DFT results

| Formula | Symmetry | Functional | Energy of formation [eV/atom] | experiment |
|---|---|---|---|---|
| monoclinic AgAsSe₃ | C2, no. 5 | r²SCAN+rVV10 | -0.1 | - |
| cubic TaNb₃Mn₈AlSn₃ | Pm3̄m, no. 221 | r2SCAN | -0.1 | - |
| orthorhombic Y₂Ni₂S₅ | Immm, no. 71 | r²SCAN+rVV10 | -1.5 | - |
| monoclinic CSb₃ | C2/m, no. 12 | r²SCAN+rVV10 | 0.7 | - |
| orthorhombic K₄LiSn₂N₃ | P2₁2₁2₁, no. 19 | r2SCAN | -0.2 | - |
| CdSiP2 | I-42d | r2SCAN | -0.3 | formation enthalpy = -108.8 kJ/mol |
| orthorhombic Ge₃O₅ | Pmn2₁, no. 31 | r2SCAN | -1.7 | - |
| tetragonal ScAg₃Sb₂ | P4mm, no. 99 | r²SCAN+rVV10 | -0.3 | - |
| monoclinic Cu₅GaO₃S | P2₁/c, no. 14 | r²SCAN+rVV10 | -0.8 | - |
| hexagonal Fr₆Te₂S | P6̄2m, no. 189 | r²SCAN+rVV10 | -1.2 | - |
| monoclinic VPt₂Al₃ | C2/m, no. 12 | r2SCAN | -0.9 | - |
| trigonal ScIn₃Se₆ | P3̄1m, no. 162 | r²SCAN+rVV10 | -1.0 | - |
| tetragonal Ni₃BiN | I4/mmm, no. 139 | r²SCAN+rVV10 | 0.0 | - |
| orthorhombic YCoIn₂ | Pmma, no. 51 | r2SCAN | -0.4 | - |
| orthorhombic Fe₃TiO₆ | Pna2₁, no. 33 | r²SCAN+U | -2.1 | - |
| orthorhombic MoGe₂ | Fddd, no. 70 | r2SCAN | 0.0 | - |
| MgMnScO4 | C2/c | r²SCAN+U | -3.0 | - |
| hexagonal Sr₃Al₅P | P6̄2m, no. 189 | r2SCAN | -0.2 | - |
| triclinic AgZnAlO₃ | P1, no. 1 | r2SCAN | -2.0 | - |
| PbInTeI | Pmm2 | r²SCAN+rVV10 | -0.4 | - |
| rhombohedral CdSnMo₂O₆ | R3, no. 146 | r²SCAN+U | -1.8 | - |
| monoclinic Y₃NiHfN₅ | C2/m, no. 12 | r2SCAN | -1.6 | - |
| monoclinic SrZr₃CS₅ | P2/m, no. 10 | r2SCAN | -1.7 | - |
| monoclinic MgTa₂O₅ | P2/c, no. 13 | r2SCAN | -3.0 | - |